DFT results

crystal & case & method & volume [Å³/atom] \\
\hline
CuAu-ordered GaInSb$_{2}$ & uniaxial [100] strain of +0.8% & DFT-PBEsol & 31.7 \\